CaGe4O9 [C2] (-0.5% isotropic strain within the (010) plane) was studied in r²SCAN, where its elastic strain energy equals 0.456 meV/atom and its direction-averaged in-plane stress σ_ip (positive for tension) equals -1.209 GPa. Within LDA, Hf2ZrTaN4 [P3m1] is found to have a N(E) within ~0.2 eV of E_F of 0.343 states/eV per atom. Within r2SCAN50, ordered BaSe0.5Te0.5 [P4/mmm] is found to have a theoretical smallest direct gap of 4.712 eV. SrCaNI [P63mc] was studied in r²SCAN, where its total (electronic + ionic) dielectric constant equals 14.0.